Simulation summary

1. cesium tin bromide Cs$_{3}$Sn$_{2}$Br$_{9}$ (P$\bar{3}$m1, no. 164): r²SCAN+rVV10 E$_{f}$ -1.41 eV atom⁻¹
2. potassium scandium vanadium oxide K$_{3}$ScV$_{2}$O$_{8}$ (P$\bar{3}$m1, no. 164): r2SCAN meta-GGA E$_{f}$ -2.79 eV atom⁻¹
3. RaB$_{2}$S$_{4}$ (C2/c, no. 15): r²SCAN+rVV10 E$_{f}$ -1.10 eV atom⁻¹
4. Fe-Ni-Ir compound Fe$_{2}$NiIr (I4/mmm, no. 139): r2SCAN meta-GGA E$_{f}$ -0.11 eV atom⁻¹
5. RbAgBi3 (I4mm): r2SCAN meta-GGA E$_{f}$ -0.15 eV atom⁻¹
6. LaNi2Pt3 (P6/mmm): r2SCAN meta-GGA E$_{f}$ -0.71 eV atom⁻¹
7. radium molybdenum telluride RaMo$_{3}$Te$_{3}$ (P6$_{3}$/m, no. 176): r²SCAN+rVV10 E$_{f}$ -0.70 eV atom⁻¹
8. Sr-Au compound SrAu (Pm$\bar{3}$m, no. 221): DFT (PBEsol) E$_{f}$ -0.68 eV atom⁻¹
9. trigonal LaSnSbO₆ (P312): HSE06 hybrid DFT E$_{f}$ -2.20 eV atom⁻¹
10. Na8HfMo6O24 (P21/c): r2SCAN meta-GGA E$_{f}$ -2.33 eV atom⁻¹
11. rubidium thorium oxide Rb$_{2}$ThO$_{3}$ (C2/m, no. 12): r2SCAN meta-GGA E$_{f}$ -2.75 eV atom⁻¹
12. Ba$_{3}$GeO (Pm$\bar{3}$m, no. 221): r²SCAN+rVV10 E$_{f}$ -1.53 eV atom⁻¹
13. AsTeI (Pmn21): r²SCAN+rVV10 E$_{f}$ -0.08 eV atom⁻¹
14. sodium indium aluminum fluoride NaIn$_{2}$AlF$_{6}$ (Fm$\bar{3}$m, no. 225): r²SCAN+rVV10 E$_{f}$ -2.90 eV atom⁻¹
15. ThCuPO (P4/nmm, no. 129): r2SCAN meta-GGA E$_{f}$ -2.19 eV atom⁻¹
16. AgO (Cccm): r2SCAN meta-GGA E$_{f}$ -0.13 eV atom⁻¹; vs measured: AgO (P21/c): formation enthalpy -12.1 kJ/mol (298 K)